When ScSbTe (space group P4/nmm) is calculated with PBEsol, the ρλ figure of merit for c-axis transport is 53.22 10⁻¹⁶ Ω m².

We ran r2SCAN on Cs2SeF2Br2Cl2 (space group Fmmm) and found that its formation energy per atom is -1.63 eV per atom.